Calculated properties

LDA predicts that ScSe (scandium monoselenide) (P63mc) (remark: doubtful: it includes the strain energy of another functional's geometry) has a formation energy of -1.2 eV/atom.
LDA gives BaSrTa2O6 (P4/mmm) a formation energy of -3.3 eV/atom.
MACE-MPA-0 (machine-learned potential) predicts that Ti5Te4 (I4/m) has a formation energy of -0.7 eV/atom.
LDA predicts that Ga2Ag2Se3Te (P3m1) (remark: doubtful: it includes the strain energy of another functional's geometry) has a formation energy of -0.1 eV/atom.
LDA gives NbHfC2 (Fd-3m) (remark: doubtful: it includes the strain energy of another functional's geometry) a formation energy of -0.8 eV/atom.
PBEsol gives TaGeSi (Fdd2) a formation energy of -0.4 eV/atom.
r2SCAN+rVV10 gives Hf2WV2C5 (R-3m) (remark: doubtful: it includes the strain energy of another functional's geometry) a formation energy of -0.7 eV/atom.
PET-OMat-S+D3(BJ) (machine-learned potential) predicts that ScHS2 (Cmc21) has a formation energy of -1.3 eV/atom.
PET-OMat-S (machine-learned potential) gives Hf2RuNb2N5 (R3m) a formation energy of -1.0 eV/atom.
PBE predicts that Ru2PbSrO6 (I-42m) (remark: doubtful: it includes the strain energy of another functional's geometry) has a formation energy of -1.4 eV/atom.
SevenNet-l3i5 (machine-learned potential) predicts that Ge2ZrTiO6 (P4mm) has a formation energy of -2.2 eV/atom.
PBE predicts that IrRh2Al3 (Cmmm) has a formation energy of -1.0 eV/atom.